DFT results

Nb2CoIr3 (R-3m)
functional: HSE06 hybrid DFT
remark: doubtful: the cell isn't fully relaxed
net magnetic moment μ: 0.6 μ_B/atom

MgCrTeO6 (P312, No. 149)
functional: HSE06 hybrid DFT
net magnetic moment μ: 0.2 μ_B/atom

Sc5Co4Fe (P4/mmm, No. 123)
functional: r²SCAN+rVV10
net magnetic moment μ: 0.3 μ_B/atom

NbCoGa2 (P4/mmm)
functional: HSE12s
net magnetic moment μ: 0.5 μ_B/atom

Hf2MnRu (Fm-3m, No. 225)
functional: r2SCAN meta-GGA
net magnetic moment μ: 0.1 μ_B/atom

Sb2CrO2S3 (I4/mmm)
functional: DFT-LDA
net magnetic moment μ: 0.4 μ_B/atom

FeCoSi2 (P4/mmm, No. 123)
functional: mBEEF
net magnetic moment μ: 0.3 μ_B/atom

Gd3Cu2AgO6 (C2/m, No. 12)
functional: DFT (PBEsol)
net magnetic moment μ: 1.8 μ_B/atom